Computed values

Within SevenNet-l3i5 (machine-learned potential), tetragonal MnZrGe (space group I4/mmm, No. 139) (+2.25% axial strain in the [001] direction) is found to have an E_strain of 2.838 meV atom⁻¹ and a longitudinal stress in uniaxial tension (+) or compression (−) of 2.416 GPa. tetragonal CrLiKO₄ (space group I4̄, No. 82) (-1% equibiaxial strain in (001)) was studied in DFT (LDA), where its calculated direct gap Eg,dir equals 3.126 eV. rhombohedral SrI₂ (space group R3̄m, No. 166) was studied in HSE06+D3, where its incompressibility equals 8 GPa. Within DFT-HSE06, monoclinic TaScO₄ (space group P2₁, No. 4) (sheared by +3% between the [100] and [010] axes) is found to have a calculated electronic band gap of 4.7 eV. Within DFT-PBEsol, tetragonal Fe₂SmC₂ (space group I4/mmm, No. 139) (-1.5% equibiaxial strain in (100)) is found to have an average DOS within approximately ±0.2 eV of the Fermi level of 1.873 states/eV per atom, a spin polarisation near the Fermi level of 70.68 %, a highest spin magnetic moment among all atomic sites of 5.462 μB, an E_strain of 5.041 meV atom⁻¹ and a ⟨σ∥⟩ (tension positive) of -4.867 GPa. Within DFT (LDA), trigonal GaFeVC (space group P3̄m1, No. 164) is found to have a mean atomic volume of 11 Å^3/atom. tetragonal Pb₅S₂SeTe₂ (space group I4mm, No. 107) (under 1.5 GPa pressure) was studied in DFT-r2SCAN, where its mean atomic volume equals 30 Å^3/atom. monoclinic Sn₂ZnCdCs₄ (space group C2/m, No. 12) was studied in DFT-PBEsol, where its calculated direct gap Eg,dir equals 0.390 eV.